First-principles data

Calculations on MnNiO8Se2 (P-3m1, trigonal) with hybrid DFT (HSE06) (remark: not the ground state) yield a magnetization M of 0.6 Bohr magnetons per atom.